{"compound": "U₂O₄BrCl", "system": "isolated sheet", "method": "HSE06", "remark": "doubtful: it includes the strain energy of another functional's geometry", "E_mix (reference: UO₂Br and UO₂Cl sheets of the same type) [meV per atom]": -0.295}